Simulation summary

4H-silicon carbide, B atom occupying a C lattice site (BC), on the quasi-cubic site of C, net spin 1 μB at charge 0 and 0 μB at charge -1 | r²SCAN + one-dimensional multiphonon theory with HSE06 coupling (remark: the carrier changes its orbital on the way; from an extrapolated curve; near or past the s-wave limit, so it only shows fast capture; such values missed their lab check badly, and real capture can be far faster) | direct multiphonon capture cross-section at 300 K (hole capture at charge -1): 7.1e-13 cm²